Sm(NH2SO3)3·H2O (100) [P-1, #2], a half layer of O termination above O, from the bulk band edges; r2SCAN+rVV10 (remark: 4f levels left out); VBM depth below vacuum 7.99 eV
AgBS2 [R3c, #161], native Ag interstitial; HSE06 hybrid DFT (remark: further charges may be stable); (1+/1-) CTL above the VBM 2.14 eV; (1+/1-) CTL below the CBM 0.89 eV